Simulation summary

hexagonal Ru (space group P6$_3$/mmc), Al solute atom at an Ru lattice site near the I1 SF on (0001); RPBE on r2SCAN geometries (remark: not checked against measurements; the reference site may not be converged); segregation energy (on the site nearest the fault plane, negative if bound): -0.239 eV
Rh (space group Fm-3m), interstitial He at the coherent twin boundary on (111); RPBE on r2SCAN geometries (remark: not checked against measurements); segregation energy (on the lowest site in the fault, negative if bound): -0.137 eV
As in place of one Si atom 3.1 Å below the Ni-terminated δ-Ni2Si(100) surface, axes b < a < c; r2SCAN+rVV10 on rescaled rev-vdW-DF2 geometries (remark: the same calculation in rev-vdW-DF2 missed its lab check on pure metals; run without spin, though it may be magnetic); segregation energy (from the like site 3.5 Å deep, negative if this site is favored): -0.06 eV
cubic InP (space group F$\bar{4}$3m), Ti substituting for In at the (111) coherent twin boundary, rotation twin, q = +1; HSE06 on r2SCAN geometries (VASP) (remark: not checked against measurements; uncertain by about 0.005 eV from the potential step across the fault); segregation energy (on the site nearest the fault plane, negative if bound, from the side of the polar fault on which the guest's energy is lower): -0.025 eV